formula; symmetry; system; experiment; method; remark; result
YTi₂Ga₄; I4/mmm; -; -; DFT (PBEsol); -; formation energy -0.60 eV per atom
TiNb₂CN₂; I4/mmm; -; -; DFT (r2SCAN); -; calculated band gap 0.00 eV
NiIn2; P4/mmm; -; -; MS1; -; "density of states within about 0.2 eV of the Fermi level 0.503 states/eV per atom; mean Fermi velocity 7.443 10⁵ m/s"
ordered Zr₀.₅Ti₀.₅S₃; Pm; -; -; optB88-vdW; -; calculated band gap 0.64 eV
Ga₂Al₂PBi₃; Amm2; -; -; r2SCAN+D4; -; formation energy -0.06 eV per atom
ScPt₂Al₃; P6/mmm; -; -; DFT (r2SCAN); -; "density 8.614 g/cm³; mean distance to the nearest neighbour 2.654 Å; lattice constant a 5.246 Å; lattice constant c 4.173 Å; mean distance from the Sc site to its 18 nearest neighbours 3.244 Å"
ZrWN; Imma; -; -; DFT (LDA); -; calculated band gap 0.00 eV
ScWN₃; Pmc2₁; -; -; PET-MAD-S 1.6 (machine-learned potential); -; lowest optical phonon at the zone centre (negative if imaginary) 91.16 cm⁻¹
Y₂CdCu₃; P4mm; -; -; DFT (r2SCAN); -; resistivity times mean free path, ρλ (along c) 40.05 10⁻¹⁶ Ω m²
Zr2PtS4Se2; C2/m; -; -; r2SCAN+D3(BJ); -; "density 5.454 g/cm³; mean distance to the nearest neighbour 2.499 Å; lattice constant a 12.92 Å; lattice constant b 3.691 Å; lattice constant c 8.953 Å; β of the conventional cell 108.9 °"
ordered Si₀.₆₂₅Ge₀.₃₇₅; P4̄3m; -; -; PET-OMat-S (machine-learned potential); -; "mean lattice thermal conductivity at 300 K 78.60 W/(m K); mean lattice thermal conductivity at 300 K with a single isotope of each element 91.36 W/(m K)"
Cd₄MgZnSe₅Te; Cm; -; -; PET-OMat-S (machine-learned potential); -; "shear modulus (Hill average) 16.00 GPa; Young's modulus (Hill average) 42.77 GPa; highest zone-centre vibration of the computed cell 279.6 cm⁻¹; energy of mixing from Cd4Zn2Se5Te and Cd4Mg2Se5Te in the Cm structure 8.876 meV/atom; Poisson's ratio (Hill average) 0.337; longitudinal speed of sound in a polycrystal 3.607 km/s"
GaAlPSb; P4̄m2; at 1.5 GPa; -; DFT (r2SCAN); -; volume 24.0 Å³ per atom
SnPbSe2; P63mc; -; -; rVV10; "doubtful: it relaxed to a cell whose proportions differ from the given one's by over 8%; without LO-TO splitting"; highest zone-center phonon frequency 185 cm⁻¹
α-SnS; Pnma; at 4.5 GPa; SnS (orthorhombic, Pnma) at ambient pressure: smallest direct gap = 1.3 eV (approximate); DFT (PBEsol); doubtful: the gap is so narrow that the bands may be crossed or inverted; calculated smallest direct gap 0.329 eV
TaW₂Ru; F4̄3m; -; -; DFT (r2SCAN); -; "density 17.08 g/cm³; mean distance to the nearest neighbour 2.738 Å; lattice constant a 6.322 Å; mean distance from the W site to its 8 nearest neighbours 2.738 Å"